1. clean rutile SnO2(110), ordered monolayer of the carboxylic acid C12H24O3 (R-COOH → RCOO* + H*, R = 11-hydroxyundecyl, H* on a surface anion), 2.33 molecules/nm², 1 per cell: BEEF-vdW on rev-vdW-DF2 geometries (remark: not checked against measurements; sensitive to the slab's thickness) grafting energy per molecule from the vapour onto the ungrafted surface (favourable when negative) -2.99 eV
2. bare Au(111) surface, ordered monolayer of the phosphonic acid C2H7O3P (R-PO(OH)2 → RPO3H* + ½ H2, R = ethyl), 3.43 molecules/nm², 1 per cell: r2SCAN+rVV10 on rev-vdW-DF2 geometries (remark: not checked against measurements; without the herringbone reconstruction) grafting energy per molecule from the vapour onto the ungrafted surface (favourable when negative) -0.64 eV, work function of the surface without the monolayer 5.26 eV
3. bare Ta(110) surface, ordered monolayer of the phosphonic acid C12H11O3P (R-PO(OH)2 → RPO3H* + ½ H2, R = biphenyl-4-yl), 3.72 molecules/nm², 2 per cell: r2SCAN+rVV10 on rev-vdW-DF2 geometries (remark: not checked against measurements) grafting energy per molecule from the vapour onto the ungrafted surface (favourable when negative) -3.89 eV, work function of the surface without the monolayer 5.01 eV
4. bare tetragonal SrTiO3(001), TiO2-ended, ordered monolayer of the carboxylic acid C13H26O2 (R-COOH → RCOO* + H*, R = dodecyl, H* on a surface anion), 3.3 molecules/nm², 1 per cell: optB88-vdW on rev-vdW-DF2 geometries (remark: not checked against measurements) grafting energy per molecule from the vapour onto the ungrafted surface (favourable when negative) -3.62 eV